Simulation summary

Compound & Space group & Case & Functional & Result \\
\hline
LaPdP & P6_3/mmc & - & r2SCAN & C33 143.1 GPa; C44 42.05 GPa; ν_VRH 0.311; longitudinal acoustic velocity (polycrystalline average) 4.873 km s⁻¹; polycrystalline shear wave velocity 2.555 km s⁻¹; θ_D from elastic constants 307.8 K \\
TiNbN & P4/nmm & on the lattice of ZrNbN & HSE06 & C33 296.1 GPa; C44 74.25 GPa; ν_VRH 0.263; longitudinal acoustic velocity (polycrystalline average) 6.072 km s⁻¹; polycrystalline shear wave velocity 3.444 km s⁻¹; θ_D from elastic constants 469.9 K \\
Y4SeTe2 & R-3m & - & PBEsol & C33 103.7 GPa; C44 43.66 GPa; ν_VRH 0.287; longitudinal acoustic velocity (polycrystalline average) 4.210 km s⁻¹; polycrystalline shear wave velocity 2.301 km s⁻¹; θ_D from elastic constants 252.3 K \\
TaNbInC & P-3m1 & - & r2SCAN & C33 295.9 GPa; C44 115.8 GPa; ν_VRH 0.248; longitudinal acoustic velocity (polycrystalline average) 5.472 km s⁻¹; polycrystalline shear wave velocity 3.167 km s⁻¹; θ_D from elastic constants 418.2 K \\
MgPd5Al4 & P4/mmm & - & PBEsol & C33 168.3 GPa; C44 78.71 GPa; ν_VRH 0.354; longitudinal acoustic velocity (polycrystalline average) 5.227 km s⁻¹; polycrystalline shear wave velocity 2.487 km s⁻¹; θ_D from elastic constants 342.0 K \\
ZrPd2Sb & P6_3/mmc & - & r2SCAN & C33 190.1 GPa; C44 44.09 GPa; ν_VRH 0.373; longitudinal acoustic velocity (polycrystalline average) 4.642 km s⁻¹; polycrystalline shear wave velocity 2.091 km s⁻¹; θ_D from elastic constants 264.6 K \\
Zr2Sn & P4/nmm & - & r2SCAN & C33 212.7 GPa; C44 45.69 GPa; ν_VRH 0.343 \\
1T-ZrSe2 & P-3m1 & at 0.5 GPa & HSE06+D3(BJ) & C33 70.14 GPa; C44 22.21 GPa; ν_VRH 0.205 \\
V8Cr & I4/mmm & - & PBEsol & C33 321.7 GPa; C44 16.77 GPa; ν_VRH 0.415; longitudinal acoustic velocity (polycrystalline average) 6.170 km s⁻¹; polycrystalline shear wave velocity 2.349 km s⁻¹; θ_D from elastic constants 339.9 K \\
Pt4Pd4Ga & I4/mmm & on the lattice of Pt4Ni4Ga & r2SCAN & C33 503.5 GPa; C44 147.1 GPa; ν_VRH 0.385; longitudinal acoustic velocity (polycrystalline average) 5.572 km s⁻¹; polycrystalline shear wave velocity 2.412 km s⁻¹; θ_D from elastic constants 344.2 K \\
LaNbO4 & I4_1/amd & - & PBEsol & C33 256.8 GPa; C44 29.89 GPa; ν_VRH 0.364; longitudinal acoustic velocity (polycrystalline average) 5.683 km s⁻¹; polycrystalline shear wave velocity 2.630 km s⁻¹; θ_D from elastic constants 348.8 K \\
HfWMn4 & P-3m1 & - & r2SCAN & C33 410.8 GPa; C44 71.76 GPa; ν_VRH 0.368; longitudinal acoustic velocity (polycrystalline average) 5.432 km s⁻¹; polycrystalline shear wave velocity 2.480 km s⁻¹; θ_D from elastic constants 354.9 K \\